formula & space group & functional & remark & result & measured \\
\hline
Mn₂PdAu & Fm3̄m & DFT (LDA) & not the ground state & density ρ 11.76 g cm⁻³; avg. NN distance r_NN 2.666 Å; cell parameter a 6.157 Å; average distance from the Mn site to its 8 nearest neighbors 2.666 Å & - \\
Pr₂ZnO₄ & I4/mmm & DFT (PBEsol) & - & density ρ 7.353 g cm⁻³; avg. NN distance r_NN 2.175 Å; cell parameter a 3.963 Å; cell parameter along the c axis 11.82 Å; average distance from the Zn site to its 4 nearest neighbors 1.982 Å & - \\
SiMoN₂ & R3̄m & DFT (PBEsol) & - & density ρ 7.169 g cm⁻³; avg. NN distance r_NN 1.996 Å; cell parameter a 2.768 Å; cell parameter along the c axis 15.92 Å; average distance from the Si site to its 6 nearest neighbors 1.903 Å & - \\
As₂Pd & I4/mmm & PBE+D3(BJ) & - & density ρ 8.352 g cm⁻³; avg. NN distance r_NN 2.705 Å; cell parameter a 2.989 Å; cell parameter along the c axis 11.41 Å; average distance from the As site to its 4 nearest neighbors 2.705 Å & As2Pd (pyrite, Pa-3): density = 7.935 g/cm³ (298 K) \\
Ti4TaC5 & I4/mmm & DFT (PBEsol) & - & density ρ 7.081 g cm⁻³; avg. NN distance r_NN 2.133 Å; cell parameter a 3.064 Å; cell parameter along the c axis 21.61 Å; average distance from the Ti site to its 6 nearest neighbors 2.162 Å & - \\
CsCl-type rubidium iodide & - & DFT (PBEsol) & - & density ρ 4.275 g cm⁻³; avg. NN distance r_NN 3.770 Å; cell parameter a 4.353 Å; average distance from the Rb site to its 8 nearest neighbors 3.770 Å & RbI (NaCl type, Fm-3m): density = 3.55 g/cm³ \\
InAl₃As₄ & Amm2 & DFT (PBEsol) & - & density ρ 4.261 g cm⁻³; avg. NN distance r_NN 2.477 Å; cell parameter a 4.090 Å; b lattice parameter 8.177 Å; cell parameter along the c axis 11.55 Å; average distance from the In site to its 4 nearest neighbors 2.592 Å & - \\
PbSrHf₂O₆ & Fm3̄m & DFT (PBEsol) & - & density ρ 8.879 g cm⁻³; avg. NN distance r_NN 2.231 Å; cell parameter a 8.240 Å; shortest interatomic distance involving Pb 2.913 Å & - \\
WAl₃ & I4/mmm & DFT (PBEsol) & - & density ρ 7.349 g cm⁻³; avg. NN distance r_NN 2.697 Å; cell parameter a 3.815 Å; cell parameter along the c axis 8.223 Å; average distance from the W site to its 12 nearest neighbors 2.769 Å & - \\
InSbO₂Se₂ & Cmmm & DFT (PBE) & - & density ρ 5.869 g cm⁻³; avg. NN distance r_NN 2.291 Å; cell parameter a 6.804 Å; b lattice parameter 9.903 Å; cell parameter along the c axis 3.582 Å; average distance from the Se site to its 2 nearest neighbors 2.614 Å & - \\
AgRu & P6̄m2 & DFT (PBEsol) & - & density ρ 11.64 g cm⁻³; avg. NN distance r_NN 2.699 Å; cell parameter a 2.699 Å; cell parameter along the c axis 4.727 Å; average distance from the Ru site to its 12 nearest neighbors 2.765 Å & - \\
CdZnSSe & R3m & DFT (PBEsol) & - & density ρ 5.109 g cm⁻³; avg. NN distance r_NN 2.428 Å; cell parameter a 4.032 Å; cell parameter along the c axis 80.00 Å; average distance from the Cd site to its 4 nearest neighbors 2.545 Å & - \\